First-principles data

HSE06-D3(BJ)//r2SCAN+rVV10 gives the ligand transfer F* + Al(C2H5)3 → C2H5* + AlF(C2H5)2, which hands C2H5 to a top Al atom (originally bonded to 5 F) on α-AlF3(01-12), five-coordinated site (in-plane supercell area: 1.92 nm2) (remark: not checked against measurements; the product has a lower form) a ΔEr from the lowest-energy bound state found to the separated products of 3.33 eV. r2SCAN on HSE06 geometries predicts that the Ge(Ga)-F(i) associate in wurtzite GaN (charge +1, spin 1/2, about C1 symmetry, nucleus: Ga with 4 N at 1.89 to 1.95 Å, 1.89 Å from the atom with the most spin) (remark: this charge is never the stable one) has a ⁶⁹Ga quadrupole coupling constant of 17.7 MHz and a Voronoi spin population of the atom of -0.005 electrons. HSE06 hybrid DFT gives a Zn(C) center in C (space group Fd-3m) (charge 0, spin 1, about C2v symmetry, nucleus: Zn with 4 C at 1.78 to 1.84 Å, part of the defect, 1.84 Å from the atom with the most spin) a quadrupole coupling constant of ⁶⁷Zn of -76.4 MHz, an asymmetry parameter of the electric-field-gradient (EFG) tensor of 0.33, a Voronoi spin population of the atom of 0.246 electrons, a site-projected net spin of s character (PAW sphere) of -0.014 electrons, a p-projected spin magnetization within the atom's PAW sphere of 0.242 electrons and a d-projected spin magnetization within the atom's PAW sphere of 0.114 electrons. HSE06 ΔSCF on r2SCAN geometries predicts that the nearest metal to an H on metal at an O vacancy holding one H (charge +1) in non-crystalline In–Ga–Zn oxide with [In]:[Ga]:[Zn] = 3:1:1 (remark: not checked against measurements; a learned potential made the glass) has a site-to-site variation (1σ) in the Zn 2p core-level shift across the 6 sites where the atom in question is Zn of 0.26 eV. r2SCAN+rVV10 predicts that a ferroelectric o-phase (Pca21) Hf0.5Zr0.5O2 (001) layer between two grounded W (110) contacts (8 cation planes thick, ordered alloy, bcc W strained to fit the film, abrupt single-domain model, polarization counted from cubic fluorite, with Sr in place of all the outermost cations and 1 O removed for each outermost cation at its top interface, polarized away from the top interface, planes counted from the interface that the polarization points away from) (remark: not checked against measurements) has a mean net Bader charge on the cations of cation layer 7 of 2.66 e and a mean net Bader charge on the cations of cation layer 8 of 2.27 e. r2SCAN meta-GGA gives InAs (space group F-43m) (constant hydrostatic P = 4 GPa, tension ∥ [111], other σij relaxed, σ and ε referenced to the state under P alone) a transverse strain perpendicular to the loading direction and to [1-10] at 15% tensile strain of -3.0 %, a transverse strain perpendicular to the loading direction and to [1-10] at 17.5% tensile strain of -3.3 %, a transverse strain perpendicular to the loading direction and to [1-10] at 20% tensile strain of -3.4 %, a transverse strain perpendicular to the loading direction and to [1-10] at 21.4% tensile strain of -3.4 %, a transverse strain perpendicular to the loading direction and to [1-10] at 22.5% tensile strain of -3.4 % and a transverse strain perpendicular to the loading direction and to [1-10] at 23.8% tensile strain of -3.4 %. PBEsol on HSE06 geometries gives the W(Hf)-v(Hf) associate in HfZrO4 (space group Pc) (polar orthorhombic phase, Hf and Zr in alternate (001) planes, charge -1, spin 1/2, about C1 symmetry, nucleus: O with 2 Zr at 2.15 to 2.28 Å, 2 Hf at 2.17 to 2.25 Å and 1 O at 2.23 Å, 2.23 Å from the atom with the most spin) (remark: this charge is never the stable one) an isotropic ¹⁷O hyperfine constant A_iso of -35.0 MHz, a ¹⁷O dipolar hyperfine coupling T (A∥ = a_iso + 2T) of -31.7 MHz, an electric quadrupole interaction constant eQV_zz/h of O-17 of -2.74 MHz and a Voronoi spin population of the atom of 0.196 electrons. RPBE on r2SCAN geometries gives dissolved Li in NiSi2 (space group Fm-3m) (rich limits set by the pure elements or spontaneous vacancies, ignoring other compounds) (remark: the same calculation in r2SCAN missed its lab check; may not be converged with the cell's size; this route is in doubt) a Q (V_Si mechanism, equilibrium, Ni-rich, from the most stable site) of 1.61 eV and a Q (V_Si mechanism, equilibrium, Si-rich, from the most stable site) of 2.08 eV. HSE06 on r2SCAN geometries predicts that a Zn atom (bonded to 4 O; 3.25 Å from the defect) at interstitial H (charge -1; as a hydroxyl; nearest metals Zn at 2.4 Å, Ga at 2.4 Å, Zn at 2.4 Å, Zn at 2.7 Å and Ga at 3.1 Å) in non-crystalline In–Ga–Zn oxide with [In]:[Ga]:[Zn] = 2:1:3 (remark: such values missed their lab check; a learned potential made the glass; it may ionize in a larger cell; metals trap two of the electrons, and in HSE06 such forms are almost never as stable as charge +1) has an electric quadrupole interaction constant C_Q(⁶⁷Zn) of 25.3 MHz. TASK on r2SCAN+rVV10 geometries gives a w-Al0.67Sc0.33N(0001) capacitor (Mo(110) electrodes, shorted, V = 0) (8 cation planes thick, ordered alloy with zigzag chains of the rarer cation, bcc Mo strained to fit the film, abrupt single-domain model, with Al in place of all the outermost cations at its top interface, polarized away from the top interface) (remark: not checked against measurements) a through-thickness electric field in the film (positive along P, negative against it) of 2.6 MV/cm. r2SCAN meta-GGA gives an O atom (bonded to 1 In, 1 Ga and 1 Zn; 3.74 Å from the defect) at interstitial H (charge -1; as H on metal; nearest metals Ga at 1.8 Å, In at 1.9 Å, Ga at 3.1 Å, Ga at 3.3 Å and Ga at 3.3 Å) in non-crystalline In–Ga–Zn oxide with [In]:[Ga]:[Zn] = 1:3:2 (remark: such values missed their lab check; a learned potential made the glass; usually not the lowest form at this charge; includes a lasting rearrangement of the glass) a ¹⁷O quadrupolar coupling constant C_Q of -5.34 MHz and an EFG tensor asymmetry of 0.87. r2SCAN+rVV10 predicts that a neutral Pb atom on Si's site in clean Si(001)-(2×1) surface, εxx = εyy = +1.5% (2.44 nm² simulation cell) has a mean lead–host bond length in the ninth atomic layer of 2.59 angstrom. rev-vdW-DF2 predicts that the reaction Ir(CH2CHCHCH2)(Cp)* → Ir(CH2CHCHCH2)* + (Cp)* on Ir(211) (remark: this method missed its lab check; DFT didn't follow the whole path) has a transition-state energy relative to the adsorbed reactant of 0.04 eV and a transition-state level on the energy profile, with the gas-phase reactant as zero of -4.42 eV. optB86b-vdW gives a ZrSSe (Se-Zr-S from the bottom) on HfSe2 bilayer sliding from AbC AbC to AbC BcA stacking (site letters run upward, cations lowercase and anions uppercase, layers constrained to equal in-plane lattice constants) (remark: not checked against measurements) a lattice constant a of 3.718 angstrom, a change in the electrostatic potential offset (upper vacuum plateau minus lower) of 25.0 mV and an out-of-plane 2D switchable polarisation (magnitude of ΔPz/2) of 0.111 pC/m. r2SCAN+rVV10 gives one CH4 molecule in amorphous-phase GeS2 (most favorable site in one cell, center to nearest glass atom 3.77 Å before insertion, shortest contact after insertion 3.24 Å for H–S) (remark: not checked against measurements; a learned potential made the glass) a solution energy E_sol (gas-phase reference, negative = bound) of -0.33 eV and a zero-point energy correction to the solution energy of 0.02 eV. ωB97X-D3(BJ) gives a gas-phase ligand-exchange intermediate (reactants IrCl3 + AlI3, products IrCl2I + AlClI2) (triplet spin state, new bonds formed and old bonds not yet broken) an Ir–Cl separation for the bond that undergoes scission in the reaction of 2.48 angstrom, a Mayer bond order (MBO) of the Ir–Cl bond cleaved during the reaction of 0.36, an Al–I separation for the bond that undergoes scission in the reaction of 2.56 angstrom, a Mayer bond order (MBO) of the Al–I bond cleaved during the reaction of 0.86, a distance between the Ir and I atoms that become bonded in the reaction of 2.66 angstrom and a Mayer bond order (MBO) of the Ir–I bond created during the reaction of 0.57. optB88-vdW on rev-vdW-DF2 geometries gives an ordered monolayer of the amine C8H19N (R-NH2 → RNH2*, R = octyl) on bare θ-TaN(0001), ending in Ta (5.38 molecules per nm², 2 per cell) (remark: not checked against measurements; the uncoated surface has a lower, rebuilt form) a ΔE_rxn per molecule (vs uncoated surface + gas, negative if favourable) of -1.85 eV. r2SCAN meta-GGA predicts that a Zn atom (bonded to 4 O; 3.97 Å from the defect) at interstitial H (charge -1; as H on metal; nearest metals Ga at 1.5 Å, Ga at 2.6 Å, Zn at 2.9 Å, Zn at 3.0 Å and Ga at 3.1 Å) in amorphous Ga-Zn oxide (Ga:Zn = 1:2) (remark: not checked against measurements; a learned potential made the glass; usually not the lowest form at this charge; includes a lasting rearrangement of the glass; without the cell's charged background, about 0.2 eV higher per unit of positive charge; with the core hole its sign may differ) has an initial-state Zn 1s core-level shift (CLS) from the mean Zn binding energy in the defect-free film of -0.15 eV and an initial-state chemical shift of the Zn 1s XPS binding energy from the same atom's defect-free value of 0.01 eV. r2SCAN meta-GGA gives an extra O atom in amorphous Ir45Ta55 (in one cell, at the most stable site, with nearby atoms Ta 2.10, Ta 2.12, Ta 2.16, Ta 2.23, Ta 2.50 Å away) (remark: a most stable site has a host atom moved to another place, and a lower one may have been missed; a learned potential made the glass) a lowest of the three O vibrational frequencies with host atoms fixed of 258 cm^-1, a second-highest of the three vibrational frequencies of O in the frozen host of 414 cm^-1 and a highest of the three local vibrational mode (LVM) frequencies of O in the frozen host of 527 cm^-1. r2SCAN meta-GGA gives Be on In's site next to a vacancy of P in zinc-blende InP (space group F-43m) (charge +2, atom: In with 3 P at 2.49 to 2.50 Å, 3.1 Å from the defect) a ground-state q_Bader(In) of 0.76 e and a Bader charge difference Δq of In (defective minus pristine crystal) of -0.06 e. r2SCAN+rVV10 gives the etch step *OH + *OH → *O + H2O(g) (H2O forming from OH and a neighbouring OH; once the site has reacted with 2 HBr) on bare IrO2(110) (1.20 nm² cell) (remark: the initial surface may have a lower form) a ZPE(TS) − ZPE(IS) of -0.18 eV. r2SCAN+rVV10 predicts that a cluster of 2 cobalt atoms on β-phase Si3N4(0001) carrying 6.0 Si-H bonds and 6.0 NH groups per nm² (most stable structure found, including reactions with the surface) (remark: this method missed its lab check; it reacts with the surface, and a lower structure may well be missing) has a binding energy per atom relative to isolated adatoms (positive = bound) of 0.61 eV and a binding energy per atom relative to free atoms (positive = bound) of 2.39 eV. ωB97M-V//ωB97X-D3(BJ) predicts that the gas-phase dissociative electron attachment e⁻ + CoCp(C2Me2)(CO) → CoCp(CO)⁻ + MeC≡CMe (C2Me2: 2-butyne) (remark: not checked against measurements; the double hybrid and the other functionals disagree; spin-contaminated) has a thermodynamic threshold energy at 0 K of -0.11 eV. r2SCAN+rVV10 predicts that the etch step *OH + *OH → *O + H2O(g) (H2O forming from OH and a neighbouring OH; once the site has reacted with 2 HCl) on WO3(001) (monoclinic phase, bare surface) (in-plane supercell area: 1.08 nm2) (remark: the initial surface may have a lower form) has a ZPE correction to the reaction energy toward the non-interacting products of -0.06 eV.